compound; space group; system; method; ΔEf [eV per atom]
monoclinic Sb4SeTe5; C2/m, no. 12; two-dimensional (2D) nanosheet, 1-layer; r2SCAN+D3(BJ); -0.1